Simulation summary

Q: What does r2SCAN give for Ga7C in P-1?
A: The D_calc is 5.71 g cm⁻³, the E_hull (compound itself excluded from the hull) is 37 meV per atom, the cohesive energy per atom is 3.40 eV atom⁻¹ and the DOS at the Fermi level is 0.14 per eV per atom.

Q: What does r2SCAN+U give for Cu2Mg3O5 in C2/m?
A: The D_calc is 4.85 g cm⁻³ and the E_hull (compound itself excluded from the hull) is 29 meV per atom.